Compound  Space group  System  Method  Remark  Result
ZrTi3N4  Pm-3m  dilute La solute  r2SCAN  it replaces Ti  enthalpy of solution at saturation 2.28 eV; solute misfit volume 15.5 Å³ per solute atom
orthorhombic NiGe  Pnma, No. 62  dilute-limit Pt incorporation  r2SCAN  it replaces Ni  enthalpy of solution at saturation 0.12 eV; solute misfit volume 6.5 Å³ per solute atom
WRu7  P-6m2, No. 187  dilute-limit Cu incorporation  r2SCAN  it replaces Ru  enthalpy of solution at saturation 0.69 eV; solute misfit volume -1.4 Å³ per solute atom
DyRu2Si2  I4/mmm, No. 139  dilute-limit P incorporation  r2SCAN  it replaces Si  enthalpy of solution at saturation -0.10 eV; solute misfit volume -2.7 Å³ per solute atom
Hf2Si  I4/mcm, No. 140  dilute-limit As incorporation  r2SCAN  it replaces Si  enthalpy of solution at saturation -0.12 eV; solute misfit volume 0.8 Å³ per solute atom
B2 FeCo  Pm-3m  dilute La solute  r2SCAN  it replaces Fe  enthalpy of solution at saturation 4.19 eV; solute misfit volume 17.2 Å³ per solute atom; impurity moment μ_imp -0.2 μB
BaIrP  P213  dilute Al solute  r2SCAN  it replaces P  enthalpy of solution at saturation 1.07 eV; solute misfit volume 9.7 Å³ per solute atom
Zr3Se  Pnma, No. 62  dilute-limit Te incorporation  r2SCAN  it replaces Se  enthalpy of solution at saturation 0.27 eV; solute misfit volume 9.0 Å³ per solute atom
perovskite SrIrO3  Pnma, No. 62  dilute-limit Cu incorporation  r2SCAN  it replaces Ir  enthalpy of solution at saturation -0.33 eV; solute misfit volume 0.2 Å³ per solute atom; impurity moment μ_imp 0.5 μB
Al8C3N4  R-3m, No. 166  dilute yttrium-for-aluminum substitution  r2SCAN  -  enthalpy of solution at saturation 1.74 eV; solute misfit volume 12.8 Å³ per solute atom
Co2MnAl  Fm-3m  dilute Ga solute  r2SCAN  it replaces Al  enthalpy of solution at saturation 0.00 eV; solute misfit volume 0.5 Å³ per solute atom
romarchite (SnO)  -  dilute titanium-for-tin substitution  r2SCAN+rVV10  -  enthalpy of solution at saturation 2.59 eV; solute misfit volume -7.3 Å³ per solute atom; impurity moment μ_imp 0.5 μB; strongest impurity–vacancy binding energy (vacancy on a neighbouring site) 1.07 eV